Calculated properties

[PBEsol on HSE06 geometries] nitrided SiO₂ on the (112̄0) face of 4H-SiC, interstitial H (charge +1; 4.8 Å into the 4H-SiC from the interface; nearest its centre are H at 0.0 Å, C at 1.1 Å and Si at 1.8 Å) in a stack (remark: atoms' shifts narrowly missed their lab check; one small model of the interface): initial-state C 1s binding-energy shift caused by the defect (mean over 2 atoms 3.1 Å from the defect's centre) = 0.52 eV, initial-state C 1s binding-energy shift caused by the defect (one atom 3.3 Å from the defect's centre, the lower in value of 2 sorts there) = 0.37 eV, initial-state C 1s binding-energy shift caused by the defect (one atom 3.3 Å from the defect's centre, the higher in value of 2 sorts there) = 0.50 eV